First-principles data

formula & symmetry & theory & FWHM of the Eu²⁺ emission band at 300 K [meV] \\
\hline
Sr5(PO4)3Cl & P63/m & a calculation of Eu²⁺'s light (r2SCAN+U ΔSCF and a learned potential's force constants) & 217 \\